ordered Sc0.875Al0.125N (Cmmm) was studied in HSE06, where its calculated widest gap in the density of states around EF equals 0.986 eV and its calculated electronic gap between occupied and empty levels equals 0.986 eV.